With r2SCAN+rVV10, we obtain for Ba<sub>2</sub>SiTe<sub>2</sub>Se<sub>2</sub> (10-1) (No. 11) (outermost layer Ba, subsurface Te) a surface energy σ of 0.32 J m⁻². With r2SCAN+rVV10, we obtain for BaLa<sub>2</sub>Te<sub>4</sub> (No. 62) a V/N of 37.5 Å³ per atom. Calculations on Cu<sub>2</sub>Mn<sub>3</sub>O<sub>8</sub> (31-1) (No. 12) (outermost layer O, subsurface MnO<sub>2</sub>, from the bulk band edges) with r2SCAN+U yield an ionisation energy of 6.59 eV. With r2SCAN+rVV10 with HSE06 band edges, we obtain for a Cu antisite on the Cd site (CuCd) in stannite Cu<sub>2</sub>CdSiTe<sub>4</sub> (defect formation energy minimized over growth conditions) an energy of defect formation with the Fermi level at the gap centre of -0.06 eV.